Calculated properties

Crystal; Space group; Method; Result
Nb2SmK3O8; P-3m1, no. 164; r2SCAN meta-GGA; "hole mass (in the ab plane) 4.9 m_e; hole mass (along c) 5.0 m_e"
C8H7ClFNO; Cc, no. 9; r²SCAN+rVV10; "hole mass (along a) 3.0 m_e; hole mass (normal to the ab plane) 47 m_e"